Calculated properties

We ran LAK with a full core hole on r2SCAN geometries on an O atom (neighbours Zn at 1.90 Å (which has 4 O), Zn at 1.90 Å (4 O), Zn at 1.91 Å (4 O)) in amorphous Ga-Zn-O with Ga:Zn = 1:2 (defect-free, quenched sample 3, 1 eV broadening, energy scale calibrated to ZnO's measured peak) (remark: not checked against measurements; a learned potential made the glass) and found that its O K-edge XAS peak cross-section (1st of 3 peaks) is 0.80 Mb, its maximum cross-section σ_max of O K-edge absorption peak 2 of 3 is 0.87 Mb and its O K-edge XAS peak height (absolute cross section, 3rd of 3 peaks) is 0.48 Mb.

When an O atom (neighbours Ga at 1.93 Å (which has 3 O), Ga at 1.97 Å (4 O), Zn at 2.10 Å (5 O), In at 2.27 Å (5 O); 2.87 Å from the defect) at an O vacancy (charge 0; the missing O was bonded to 2 Ga and 1 Zn; nearest metals Ga at 1.5 Å, Ga at 1.5 Å, Zn at 2.0 Å, Ga at 2.9 Å and Zn at 3.5 Å) in amorphous 1:3:2 indium-gallium-zinc oxide (1 eV broadening, energy scale calibrated to ZnO's measured peak) is calculated with LAK with a full core hole on r2SCAN geometries (remark: not checked against measurements; a learned potential made the glass), the O K-edge XAS peak cross-section (1st of 3 peaks) is 0.93 Mb, the maximum cross-section σ_max of O K-edge absorption peak 2 of 3 is 1.04 Mb and the O K-edge XAS peak height (absolute cross section, 3rd of 3 peaks) is 0.84 Mb.

When an O atom (neighbours Ga at 1.85 Å (which has 4 O), Ga at 1.86 Å (4 O), In at 2.19 Å (6 O)) in amorphous 4:2:3 indium-gallium-zinc oxide (defect-free, quenched sample 5, 1 eV broadening, energy scale calibrated to ZnO's measured peak) is calculated with LAK with a full core hole on r2SCAN geometries (remark: not checked against measurements; a learned potential made the glass), the O K-edge XAS peak cross-section (1st of 3 peaks) is 0.93 Mb, the maximum cross-section σ_max of O K-edge absorption peak 2 of 3 is 1.14 Mb and the O K-edge XAS peak height (absolute cross section, 3rd of 3 peaks) is 0.91 Mb.

When an O atom (of a hydroxyl; neighbours Zn at 1.90 Å (which has 4 O), Zn at 2.03 Å (4 O), In at 2.35 Å (5 O); H at 1.002 Å; 1.0 Å from the defect) at interstitial H (charge +1; as a hydroxyl; nearest metals Zn at 2.5 Å, Zn at 2.5 Å, In at 2.7 Å, In at 3.0 Å and In at 3.0 Å) in amorphous In-Zn-O with In:Zn = 1:1 (1 eV broadening, energy scale calibrated to ZnO's measured peak) is calculated with r2SCAN with half a core hole (remark: not checked against measurements; a learned potential made the glass), the O K-edge XAS peak cross-section (1st of 3 peaks) is 0.71 Mb, the maximum cross-section σ_max of O K-edge absorption peak 2 of 3 is 1.21 Mb and the O K-edge XAS peak height (absolute cross section, 3rd of 3 peaks) is 1.58 Mb.

When an O atom (neighbours Ga at 2.00 Å (which has 5 O), In at 2.09 Å (5 O), In at 2.16 Å (6 O), In at 2.44 Å (7 O)) in amorphous In-Ga-O with In:Ga = 2:1 (defect-free, quenched sample 2, 1 eV broadening, energy scale calibrated to ZnO's measured peak) is calculated with r2SCAN with a full core hole (remark: not checked against measurements; a learned potential made the glass), the O K-edge XAS peak cross-section (1st of 3 peaks) is 1.00 Mb, the maximum cross-section σ_max of O K-edge absorption peak 2 of 3 is 0.80 Mb and the O K-edge XAS peak height (absolute cross section, 3rd of 3 peaks) is 0.39 Mb.

We ran r2SCAN with half a core hole on an O atom (neighbours Ga at 1.95 Å (which has 5 O), Ga at 1.99 Å (5 O), Ga at 2.01 Å (5 O), Ga at 2.08 Å (6 O)) in amorphous 1:4:1 indium-gallium-zinc oxide (defect-free, quenched sample 2, 1 eV broadening, energy scale calibrated to ZnO's measured peak) (remark: not checked against measurements; a learned potential made the glass) and found that its O K-edge XAS peak cross-section (1st of 2 peaks) is 1.70 Mb and its maximum cross-section σ_max of O K-edge absorption peak 2 of 2 is 1.00 Mb.

We ran LAK with a full core hole on r2SCAN geometries on an O atom (neighbours Ga at 1.83 Å (which has 4 O), Zn at 2.00 Å (4 O), Zn at 2.04 Å (4 O), In at 2.22 Å (5 O)) in amorphous 2:1:1 indium-gallium-zinc oxide (defect-free, quenched sample 7, 1 eV broadening, energy scale calibrated to ZnO's measured peak) (remark: not checked against measurements; a learned potential made the glass) and found that its O K-edge XAS peak cross-section (1st of 3 peaks) is 0.83 Mb, its maximum cross-section σ_max of O K-edge absorption peak 2 of 3 is 1.18 Mb and its O K-edge XAS peak height (absolute cross section, 3rd of 3 peaks) is 0.60 Mb.

We ran r2SCAN with a full core hole on an O atom (neighbours Zn at 1.96 Å (which has 4 O), In at 2.04 Å (5 O), In at 2.13 Å (6 O)) in amorphous In-Zn-O with In:Zn = 2:1 (defect-free, quenched sample 6, 1 eV broadening, energy scale calibrated to ZnO's measured peak) (remark: not checked against measurements; a learned potential made the glass) and found that its O K-edge XAS peak cross-section (1st of 3 peaks) is 0.93 Mb, its maximum cross-section σ_max of O K-edge absorption peak 2 of 3 is 1.00 Mb and its O K-edge XAS peak height (absolute cross section, 3rd of 3 peaks) is 0.41 Mb.